{"formula": "intermetallic Ti₂PdAu", "sg": "P4/mmm", "xc": "DFT (r2SCAN)", "width of the hyperbolic region [eV]": 0.00, "average interband dielectric loss factor ε″ over the 800–2500 nm band": 32}